Calculated properties

## S2W3 [I4/mmm, #139], using the Nb3S2 cell parameters
vdW-DF2 results
computed energy gap: 0.0 eV

## Se8Sn3Ti, 2D sheet, in-plane uniaxial ε = +0.75%, ⊥ shortest lattice translation
PET-OMAD-S (machine-learned potential) results
strain energy per atom: 0.372 meV per atom
uniaxial stress (tension positive): 0.388 N/m

## Co2InNi2U [C2221, #20]
SevenNet-0 (machine-learned potential) results
Hill-averaged shear modulus GH: 26.05 GPa
polycrystalline Young's modulus (Hill): 73.71 GPa
highest Γ-point phonon frequency of the simulation cell: 283.1 1/cm
total energy with respect to the Imm2-ordered phase: -2.504 meV per atom
polycrystalline Poisson's ratio ν (Hill average): 0.414
isotropic aggregate VP: 3.946 km/s

## AgAlCd2Se4 [Cm, #8], uniaxial strain ∥ [100]: +3%
r2SCAN results
volume per atom: 27 A^3/atom

## AgBi4Ni [P4/mmm, #123], using the NiAgIn4 cell parameters
MN15-L results
density of states N(E) averaged over approximately EF ± 0.2 eV: 0.296 states/eV per atom

## Cd3Mg2Se4Te [Imm2]
HSE06 results
computed energy gap: 1.7 eV

## Ga2MgO6Si [R3, #146]
SevenNet-0 (machine-learned potential) results
volume per atom: 10 A^3/atom

## AgCl3Na2 [P-3m1, #164]
r2SCAN results
min. optical phonon freq. at Γ (imag. as negative): 64.87 1/cm